DFT results

When the etch step (*O)3Si(OCH3) + HF(g) + NH3(g) → (*O)2SiF(OCH3) + *OH + NH3(g) (HF breaking the Si-O back bond, with NH3 as the proton's relay) on α-cristobalite SiO2 (101) slab, OCH3 coverage 4.9 nm⁻² (1.63 nm² cell) is calculated with HSE06-D3(BJ)//r²SCAN+rVV10, the calculated thin-slab energy gap before the reaction step, taking surface states into account is 6.95 eV, the vacuum-referenced highest occupied eigenvalue of the slab prior to the step is -7.59 eV, the E_LUMO (slab, before reaction, vs. vacuum) is -0.64 eV, the calculated thin-slab E_gap incl. surface states after reaction and desorption of any volatile product is 6.85 eV, the vacuum-aligned highest occupied level of the product slab, free of gaseous products is -7.49 eV and the lowest unoccupied energy level of the slab relative to vacuum after the reaction step and removal of any gaseous product is -0.64 eV. When the etch step (*Ge)(*GeH)2GeF + HF(g) + HF(g) → (*GeH)2GeF2 + *GeH + HF(g) (HF breaking the Ge-Ge back bond, with a second HF as the proton's relay) on Ge(110), with one H on each top Ge atom (1.36 nm² cell) is calculated with HSE06-D3(BJ)//r²SCAN+rVV10 (remark: its k-points omit Γ, so the gap may be too wide), the calculated thin-slab energy gap before the reaction step, taking surface states into account is 2.48 eV, the vacuum-referenced highest occupied eigenvalue of the slab prior to the step is -5.36 eV, the E_LUMO (slab, before reaction, vs. vacuum) is -2.88 eV, the calculated thin-slab E_gap incl. surface states after reaction and desorption of any volatile product is 2.49 eV, the vacuum-aligned highest occupied level of the product slab, free of gaseous products is -5.75 eV and the lowest unoccupied energy level of the slab relative to vacuum after the reaction step and removal of any gaseous product is -3.26 eV. When the etch step (*Si)(*SiH)2SiI + I2(g) → (*SiH)2SiI2 + *SiI (I2 breaking the Si-Si back bond) on Si(110), with one H on each top Si atom (1.25 nm² cell) is calculated with HSE06-D3(BJ)//r²SCAN+rVV10 (remark: its k-points omit Γ, so the gap may be too wide), the calculated thin-slab energy gap before the reaction step, taking surface states into account is 2.50 eV, the vacuum-referenced highest occupied eigenvalue of the slab prior to the step is -5.74 eV and the E_LUMO (slab, before reaction, vs. vacuum) is -3.24 eV. When the etch step (*Ge)(*Si)GeF2 + F2(g) → (*Ge)GeF3 + *SiF (F2 breaking the Ge-Si back bond; once the site has reacted with 1 F2) on (100)-oriented Si0.5Ge0.5 with a 2×1 surface whose dimer atoms each carry one F (at the Ge that starts bonded to F at 1.72, F at 1.78, Si at 2.40 and Ge at 2.43 Å, whose 2.40 Å bond breaks, 1.22 nm² cell) is calculated with HSE06-D3(BJ)//r²SCAN+rVV10 (remark: its k-points omit Γ, so the gap may be too wide; one random arrangement of the alloy), the calculated thin-slab energy gap before the reaction step, taking surface states into account is 1.91 eV, the vacuum-referenced highest occupied eigenvalue of the slab prior to the step is -7.36 eV and the E_LUMO (slab, before reaction, vs. vacuum) is -5.45 eV. When the etch step (*N)2SiCl2 + HF(g) → (*N)SiCl2F + *NH (HF breaking the Si-N back bond; once the site has reacted with 1 HCl; the site also has a dative bond to *NH2) on (0001)-oriented β-Si3N4 capped with Cl and NH at respective areal densities of 6.0 and 6.0 per nm² (1.50 nm² cell) is calculated with HSE06-D3(BJ)//r²SCAN+rVV10 (remark: one edge is a state of the slab's back), the calculated thin-slab energy gap before the reaction step, taking surface states into account is 4.86 eV, the vacuum-referenced highest occupied eigenvalue of the slab prior to the step is -7.23 eV, the E_LUMO (slab, before reaction, vs. vacuum) is -2.37 eV and the calculated E_gap (thin slab, incl. surface states, TS) is 4.92 eV.